Calculated properties

AlInGa2S4Se2 (P1) by LDA => formation energy from the elements -0.8 eV atom⁻¹
LiSbTe$_{2}$ (P4mm, tetragonal) by HSE06 (remark: doubtful: the gap is so narrow that the bands may be crossed or inverted) => computed direct band gap 0.145 eV
ordered GaP$_{0.8}$Sb$_{0.2}$ (I-4, tetragonal) by BEEF-vdW => hole effective mass (harmonic mean over directions) 0.199 mₑ
Pt2AlGa (P4/mmm) by vdW-DF3-opt2 => density of electronic states g(E) within roughly 0.4 eV on either side of the Fermi level 0.418 states/eV per atom
SrAu$_{4}$Ag (F-43m, cubic) by r2SCAN => computed energy band gap 0.0 eV
Al$_{3}$P$_{2}$As (I-4m2, tetragonal), ε$_{biax}$ = +0.5% in the (001) plane by PET-OMat-S (machine-learned potential) => ΔE vs. the undeformed cell 0.404 meV atom⁻¹, average in-plane normal stress (+ tensile, − compressive) 0.592 GPa
LaZn$_{3}$Si (I4mm, tetragonal), in the LaZn$_{3}$Al lattice by r2SCAN => ⟨d$_{NN}$⟩ 2.665 angstrom, average Si-site bond length (5 nearest neighbors) 2.566 angstrom
RbNiPF6 (P3) by HSE06 => lowest Γ-point phonon frequency excluding acoustic modes (imaginary reported as negative) 42.73 cm-1
HfCl$_{3}$Br (Pmn2$_{1}$, orthorhombic) by rVV10 => computed energy band gap 4.1 eV
RbGaAsH (P3m1, trigonal) by PBEsol => c$_{33}$ 39.24 GPa, c$_{44}$ 22.12 GPa, polycrystalline Poisson's ratio ν (Hill average) 0.234, v$_{L}$ (polycrystal) 3.843 km s⁻¹, transverse acoustic velocity v$_{T}$ in polycrystalline form 2.264 km s⁻¹, θ$_{D}$ from the mean sound velocity 265.6 K
Pb2ZnSnSe4 (P2/m) by HISS => density of electronic states g(E) within roughly 0.2 eV on either side of the Fermi level 0.021 states/eV per atom
K3NaTe4O10 (Pm) by r2SCAN+D3(BJ) => conduction-band effective mass 1.20 mₑ